First-principles data

crystal; symmetry; system; method; remark; result
Al₄Co₂Rh; #166; -; PBEsol; -; frequency of the lowest Γ-point optical mode (negative values denote imaginary frequencies) 156.5 cm^-1
β-uranium disilicide; -; (112̄0) surface, 8.0 Å film; HSE06; -; calculated VBM–CBM gap 0.00 eV
β-LiSn; I41/amd; (001) surface, 4.3 Å film; optB88-vdW; -; E_vac − EF 3.83 eV
CoRuMgGe; #216; neutral germanium-on-ruthenium antisite, 32-atom cell; r2SCAN+rVV10; -; electronic density of states near the Fermi level (within about 0.4 eV) 0.356 states/eV per atom
Ni₂PdCo; #119; (100) surface, 8.9 Å film; rMS-RPBEl; doubtful: it includes the strain energy of another functional's geometry; surface formation energy 2.04 J/m^2
Co2NiCu; R3m; -; HSE12s; -; "electronic density of states near the Fermi level (within about 0.2 eV) 0.278 states/eV per atom; electron spin polarization in an energy window around EF -28.72 %; largest atomic spin magnetic moment 2.200 Bohr magnetons"
GaSF; #160; two-dimensional structure, 1 layer; rVV10; doubtful; electron affinity 4.00 eV
EuCu2Ga2; P4/nmm; -; PBEsol; -; "crystal density 8.005 g cm⁻³; mean nearest-neighbor separation 2.582 Å; average distance between Cu and its 4 nearest neighbours 2.444 Å"